First-principles data

crystal & symmetry & functional & remark & longitudinal sound speed in the polycrystalline material [km s⁻¹] & S-wave velocity of the polycrystalline material [km s⁻¹] & Debye temperature ΘD from the average sound velocity [K] \\
\hline
MgLa₃O & Pm3̄m, no. 221 & SevenNet-l3i5 (machine-learned potential) & - & 3.792 & 1.838 & 205.5 \\
Ti2Ni5Pd & C222 & DFT-PBEsol & doubtful: it relaxed to a cell whose proportions differ from the given one's by over 8% & 6.167 & 3.206 & 467.6 \\
Zr₃TiN & Pm3̄m, no. 221 & SevenNet-l3i5 (machine-learned potential) & - & 5.466 & 2.433 & 308.1 \\
Cs2AgIrCl6 & Fm-3m & MACE-MPA-0 (machine-learned potential) & - & 2.895 & 1.634 & 177.2 \\
ZrTi2Ag3Zn3In3 & Cmm2 & DFT-PBEsol & - & 4.430 & 2.266 & 291.8 \\
ZnGa₂Se₃S & Cm, no. 8 & HISS+SOC & - & 4.288 & 2.484 & 288.6 \\
Y₃Hf₂ZrP₆ & C2/m, no. 12 & DFT-PBEsol & - & 5.826 & 3.375 & 414.3 \\
Al4AsP3 & Amm2 & DFT-PBEsol & - & 7.225 & 4.035 & 484.7 \\
TaRuFeZn & F-43m & SevenNet-l3i5 (machine-learned potential) & - & 4.931 & 1.931 & 270.1 \\
NaLiAgBi & F-43m & PET-MAD-S 1.6 (machine-learned potential) & - & 3.030 & 1.642 & 196.5 \\
Ga2Al2In3P7 & Imm2 & PET-OMat-S (machine-learned potential) & - & 5.612 & 3.181 & 370.0 \\
HfV₃C₄ & Pm3̄m, no. 221 & GFN1-xTB (tight binding) & - & 6.801 & 3.716 & 580.6 \\